r2SCAN predicts that tetragonal ZnZr<sub>4</sub>Si (space group P4/mcc) has an interband ε2 (0.5 eV) of 70, an interband ε2 (0.75 eV) of 45, an interband ε2 (1 eV) of 38, an interband ε2 (1.25 eV) of 29, an interband ε2 (1.5 eV) of 26 and an interband ε2 (2 eV) of 19. r2SCAN gives hexagonal V<sub>5</sub>Ta (space group P6<sub>3</sub>/mmc) an interband ε2 (3 eV) of 20 and an interband ε2 (5 eV) of 14. r2SCAN predicts that rhombohedral Zn<sub>9</sub>La<sub>2</sub>Sr (space group R-3m) has an interband ε2 (0.5 eV) of 113, an interband ε2 (0.75 eV) of 65, an interband ε2 (1 eV) of 49, an interband ε2 (1.25 eV) of 36, an interband ε2 (1.5 eV) of 25 and an interband ε2 (2 eV) of 20. r2SCAN predicts that hexagonal Os<sub>3</sub>W (space group P6<sub>3</sub>/mmc) has an interband ε2 (3 eV) of 29 and an interband ε2 (5 eV) of 21. r2SCAN predicts that orthorhombic AuPd<sub>2</sub>Nb (space group Pmmn) has an interband ε2 (3 eV) of 20 and an interband ε2 (5 eV) of 8.5. r2SCAN predicts that Ca2PdZn7 (space group P-4m2) has an interband ε2 (3 eV) of 4.5 and an interband ε2 (5 eV) of 4.8. r2SCAN predicts that rhombohedral SnAl<sub>6</sub>Ga<sub>12</sub> (space group R-3m) has an interband ε2 (0.5 eV) of 286, an interband ε2 (0.75 eV) of 158, an interband ε2 (1 eV) of 105, an interband ε2 (1.25 eV) of 69, an interband ε2 (1.5 eV) of 50 and an interband ε2 (2 eV) of 27. r2SCAN gives monoclinic Pd<sub>3</sub>CaP<sub>2</sub> (space group C2/m) an interband ε2 (3 eV) of 7.9 and an interband ε2 (5 eV) of 5.9. r2SCAN predicts that Ni3Sn (space group Fm-3m) has an interband ε2 (0.5 eV) of 24, an interband ε2 (0.75 eV) of 22, an interband ε2 (1 eV) of 19, an interband ε2 (1.25 eV) of 15, an interband ε2 (1.5 eV) of 14 and an interband ε2 (2 eV) of 12. r2SCAN predicts that C15 W<sub>2</sub>Hf (space group Fd-3m) has an interband ε2 (3 eV) of 19 and an interband ε2 (5 eV) of 11. r2SCAN gives rhombohedral Ni (space group R-3m) an interband ε2 (0.5 eV) of 73, an interband ε2 (0.75 eV) of 47, an interband ε2 (1 eV) of 37, an interband ε2 (1.25 eV) of 35, an interband ε2 (1.5 eV) of 35 and an interband ε2 (2 eV) of 21. r2SCAN gives Zr4RhPt (space group I422) an interband ε2 (3 eV) of 16 and an interband ε2 (5 eV) of 9.2. r2SCAN+rVV10 predicts that tetragonal Yb<sub>2</sub>EuSbBr<sub>3</sub> (space group P4/mmm) has an interband ε2 (3 eV) of 3.3 and an interband ε2 (5 eV) of 3.8. r2SCAN gives tetragonal CrCo<sub>3</sub>N<sub>4</sub> (space group I-42m) an interband ε2 (3 eV) of 11 and an interband ε2 (5 eV) of 5.7. r2SCAN gives trigonal Sn<sub>4</sub>Zr<sub>8</sub>CN<sub>3</sub> (space group P-3m1) an interband ε2 (0.5 eV) of 61, an interband ε2 (0.75 eV) of 36, an interband ε2 (1 eV) of 30, an interband ε2 (1.25 eV) of 21, an interband ε2 (1.5 eV) of 16 and an interband ε2 (2 eV) of 17. r2SCAN gives Cu5ZnAl2 (space group I41/amd) an interband ε2 (3 eV) of 16 and an interband ε2 (5 eV) of 6.0.